We ran GGA-PBEsol on NbN (space group P63mc) (at 9 GPa) and found that its density of states within about 0.2 eV of the Fermi energy is 0.286 states/eV per atom and its average v_F is 3.222 10⁵ m/s.
When MoNb2W2 (space group C2/m) (under biaxial strain of -3% in the (001) plane, other dimensions fixed) is calculated with LDA, the density of states within about 0.2 eV of the Fermi energy is 0.493 states/eV per atom, the strain energy per atom is 59.30 meV/atom and the direction-averaged in-plane stress σ_ip (positive for tension) is -20.66 GPa.
We ran r²SCAN on Au7Nb (space group Im-3m) and found that its density of states within about 0.2 eV of the Fermi energy is 1.264 states/eV per atom.
When Fe7Pt (space group Cmmm) is calculated with PW91, the density of states within about 0.2 eV of the Fermi energy is 0.927 states/eV per atom, the spin polarisation of the electronic states near the Fermi level is 5.07 % and the max. atomic spin moment m_s is 2.650 μ_B.
When elemental chromium (space group Im-3m) is calculated with LDA, the density of states within about 0.2 eV of the Fermi energy is 0.686 states/eV per atom, the average v_F is 5.575 10⁵ m/s, the G_VRH is 125.0 GPa, the E_VRH is 330.0 GPa, the c11 is 575.4 GPa and the c12 is 170.2 GPa. Experiment gives it a shear modulus of 115 GPa (polycrystal, 298 K), a Young's modulus of 290 GPa (bcc, 293 K), a C11 of 350 GPa (single crystal, 293 K) and a C12 of 67.8 GPa (single crystal, 293 K).
When BaLaCo2O6 (space group P4/mmm) (no spin) is calculated with r²SCAN, the density of states within about 0.2 eV of the Fermi energy is 0.736 states/eV per atom.
When Cu2Pt (space group Immm) is calculated with GGA-PBE, the density of states within about 0.2 eV of the Fermi energy is 0.424 states/eV per atom and the average v_F is 6.337 10⁵ m/s.
When MoReS4 (space group P-6m2) is calculated with r²SCAN, the density of states within about 0.2 eV of the Fermi energy is 0.563 states/eV per atom.
We ran GGA-PBE on AlMn2Zn (space group P4/mmm) (shear strain of +0.75% between the [110] and [001] directions) and found that its density of states within about 0.2 eV of the Fermi energy is 0.691 states/eV per atom, its average v_F is 3.745 10⁵ m/s, its spin polarisation of the electronic states near the Fermi level is -47.70 % and its max. atomic spin moment m_s is 2.536 μ_B.
We ran GGA-PBE on kappa-AlCCo3 (remark: doubtful) and found that its density of states within about 0.2 eV of the Fermi energy is 0.523 states/eV per atom.
We ran GGA-PBE on TaNb2N3 (space group Cm) (-1.5% biaxial strain in the (001) plane) and found that its density of states within about 0.2 eV of the Fermi energy is 0.081 states/eV per atom, its strain energy per atom is 11.05 meV/atom and its direction-averaged in-plane stress σ_ip (positive for tension) is -10.85 GPa.
We ran GGA-PBE on AlCu2Sb (space group Pmn2_1) and found that its density of states within about 0.2 eV of the Fermi energy is 0.321 states/eV per atom.
When B3GaN3Sb (space group Pmm2) is calculated with r2SCAN+rVV10, the density of states within about 0.2 eV of the Fermi energy is 0.125 states/eV per atom.
When NbO6Sr2Zr (space group P4/mmm) (at p = 8 GPa) is calculated with LDA, the density of states within about 0.2 eV of the Fermi energy is 0.198 states/eV per atom.
We ran GGA-PBE on BaCuMnO5Y (space group P4mm) and found that its density of states within about 0.2 eV of the Fermi energy is 0.228 states/eV per atom, its spin polarisation of the electronic states near the Fermi level is 68.65 % and its max. atomic spin moment m_s is 3.269 μ_B.
We ran r2SCAN+D3(BJ) on simple cubic elemental bismuth and found that its density of states within about 0.2 eV of the Fermi energy is 0.539 states/eV per atom.